First-principles data

Within RPBE on r2SCAN geometries, Zn migration by the vacancy mechanism in RuAl in Pm-3m (on Al's site, paired with a vacancy of Al, rich limits set by the pure elements or spontaneous vacancies, ignoring other compounds) (remark: the same calculation in r2SCAN missed its lab check; a structure wasn't relaxed in its final electronic state; an upper bound; the vacancy wasn't relaxed in its final electronic state; diffusion in real samples may be far faster) is found to have an activation energy of diffusion with equilibrium vacancies, Ru-rich of 5.08 eV and an activation energy of diffusion with equilibrium vacancies, Al-rich of 6.35 eV. Within PBE0-D3(BJ), gaseous Cu(nacnac)(py) (nacnac: N,N'-dimethyl-2,4-pentanediiminato, py: pyridine) is found to have a shortest Cu–N bond distance between the central atom and a ligand of 1.910 angstrom, a longest copper-nitrogen distance from centre to ligand of 1.930 angstrom, a q(Cu) of the central atom, IAO of 0.72 e and a Bader charge of the central Cu atom of 0.65 e.